PBEsol gives F at the asymmetric 35.4° grain boundary (1 -4 1)/(-11 -4 5) (Σ27) in L12 Al3Sc (lowest arrangement found, 1.88 solute atoms per nm²) (remark: not checked against measurements; the solute changed the boundary's structure) a mean segregation energy per solute atom (segregated state minus most stable site in bulk Al₃Sc) of -1.81 eV.